Compound; Case; Functional; Shortest interfacial O-Ru bond, adsorbate O to substrate Ru [Å]; Largest Δr(O–H) upon adsorption [Å]
Ru(10-10) with adsorbed H2O and no other surface species or termination layer; undissociated, 1.09 molecules/nm²; r2SCAN+rVV10; 2.25; 0.007